First-principles data

r2SCAN run on cubic Mo in Im-3m, Mn_Mo-H_i pair, cell with 108 lattice sites, defect–defect distance 1.75 Å, 2 bridging host atoms, H 3-fold coordinated to Mo finished: change in relaxation volume upon pair formation = -0.4 Å³, largest shift in position of any host atom = 0.05 angstrom, Mn Bader charge = 0.30 e, minimum Mn-Mo distance = 2.66 angstrom, off-centre shift of manganese relative to its lattice site = 0.14 angstrom, H Bader charge = -0.52 e
r²SCAN+rVV10 run on β-Si3N4(0001) with surface densities of 6.0 nm⁻² for NH2 and 6.0 nm⁻² for NH, band of the free N-H stretch of hydrogen-bonded NH2 bonded to Hf and Si (one mode per cell) at the reacting site before the step N-HfCl2(NH2)* + NH3 → N-HfCl(NH2)2* + HCl (earlier: HfCl4 binds at N-H and loses Cl as HCl, then NH3 replaces the grafted group's Cl with NH2, releasing HCl), lateral cell size 1.5 nm² (remark: not checked against measurements) finished: infrared intensity per cell for polarization perpendicular to the surface = 11 km/mol
LAK on r²SCAN geometries run on cubic ZnS (F-43m) with In/(In+Zn) = 6.25% (1.6×10²¹ cm⁻³), periodic charge-neutral doping, pristine r2SCAN lattice constants, SOC not included (remark: not checked against measurements) finished: computed average position of the spin-majority impurity-derived gap band with respect to the valence band top = 2.68 eV, computed low-energy edge of the spin-majority impurity band (IB) in the forbidden gap, measured from the VB top = 2.38 eV, computed height of the majority-spin in-gap dopant band top above the VB edge = 2.72 eV, filling fraction of the dopant-induced majority-spin band in the gap = 100 %, in-gap IB weight on In (majority spin, ↑) = 43 %, proportion of the impurity-induced majority-spin gap states on the indium atom's nearest neighbours = 46 %
r2SCAN run on ceria (CeO2), interstitial Ar atom (remark: the guest may have taken a host atom's site) finished: Bader charge on Ar for defect charge state q = +2 = -0.01 e
DD-PBE0 on HSE06 geometries run on ordered Hf0.5Zr0.5O2 in Pc, complex of Al substituting for Zr and N substituting for O, polar orthorhombic phase, Hf and Zr in alternate (001) planes, charge -1, spin 1/2, on the O site with 1 Hf and 2 Zr at a mean 2.11 Å, about C1 symmetry, nucleus: N with 1 Al at 1.97 Å, 1 Hf at 2.22 Å and 1 Zr at 2.25 Å, part of the defect and with the most spin finished: ¹⁴N Fermi contact hyperfine constant = 21.3 MHz, ¹⁴N dipolar HFCC A_dip (A∥ = A_iso + 2A_dip) = 37.8 MHz, e²Qq/h (¹⁴N) = 5.70 MHz, net unpaired spin inside the atomic Voronoi polyhedron = 0.864 electrons
HSE06 on r²SCAN geometries run on amorphous Ga2O3, O atom (bonded to 3 Ga; to 2 Ga without the defect; 3.27 Å from the defect) at an O vacancy holding two H (charge 0; as two H on metals; the missing O was bonded to 3 Ga; nearest metals Ga at 1.6 Å, Ga at 2.0 Å, Ga at 2.1 Å, Ga at 3.0 Å and Ga at 3.6 Å) (remark: such values missed their lab check; a learned potential made the glass) finished: ¹⁷O C_Q = 4.84 MHz
dielectric-dependent r²SCAN hybrid on r²SCAN geometries run on Si in Fd-3m, B on Si's site at the Frank partial of vacancy type, Burgers vector 1/3⟨111⟩, line along ⟨110⟩, fault plane (111), core structure: 5/7 ring, with every atom fourfold, one defect per 15.4 Å of line (remark: the same calculation in r2SCAN missed its lab check) finished: binding energy to the dislocation in charge state -1 (positive = attractive) = 0.75 eV
HSE06 on r²SCAN geometries run on amorphous InGaZnO4, Zn atom (bonded to 4 O; 2.63 Å from the defect) at an O vacancy holding one H (charge -1; as H on metal; the missing O was bonded to 1 In and 2 Ga; nearest metals Ga at 1.7 Å, Ga at 1.8 Å, In at 2.4 Å, Zn at 2.8 Å and Zn at 3.2 Å) (remark: such values missed their lab check; a learned potential made the glass; metals trap two of the electrons, and in HSE06 such forms are almost never as stable as charge +1; the sign means little, as η is near 1) finished: zinc-67 quadrupolar coupling C_Q = -29.2 MHz
r2SCAN run on alpha-quartz SiO2 in P3221, complex of Ge substituting for Si and an interstitial Na atom, overall spin moment 1 μB when the defect charge is 0, 0 μB when it is -1, metastable arrangement when it is -1 (remark: one charge is never the lowest (negative U); such barriers missed their lab check, and real ones can be far lower) finished: height of the crossing point above the initial-state minimum in the configuration coordinate diagram, electron capture at q = 0 = 0.02 eV, nonradiative electron capture barrier in the Marcus approximation, charge state 0 before capture = 0.02 eV, Eb,p (classical, CC diagram, q = -1 before capture) = 1.76 eV, Eb (Marcus), hole capture, q = -1 = 1.19 eV
DD-PBE0 on HSE06 geometries run on GaN, complex of Li substituting for Ga and P substituting for N, q = -1, S = 1/2, approximately C_3v symmetry finished: sum of Ga atomic spin populations = 0.07 electrons, sum of Li atomic spin populations = 0.04 electrons, sum of N atomic spin populations = 0.40 electrons, sum of P atomic spin populations = 0.50 electrons
ωB97M-V with measured sublimation enthalpies run on reaction Ni(Me-amd)2(g) + 8 H2O(g) → Ni(s) + 4 CO2(g) + 4 HCN(g) + 15 H2(g), Me-amd: N,N'-dimethylacetamidinate (remark: this method missed its lab check) finished: ΔH(298 K) of reaction = 8.23 eV
HSE06 on r²SCAN geometries run on amorphous InGaZnO_x (In/Ga/Zn molar ratio 1/1/4), Zn atom (bonded to 4 O; 3.67 Å from the defect) at interstitial H (charge -1; as H on metal; nearest metals Zn at 1.6 Å, Ga at 2.2 Å, Ga at 2.6 Å, Ga at 3.0 Å and Zn at 3.1 Å) (remark: such values missed their lab check; a learned potential made the glass; usually not the lowest form at this charge; includes a lasting rearrangement of the glass) finished: zinc-67 quadrupolar coupling C_Q = 18.0 MHz